- Y2PdAg (space group Amm2, orthorhombic): HSE06 lowest optical phonon at the zone centre (negative if imaginary) 85.04 cm⁻¹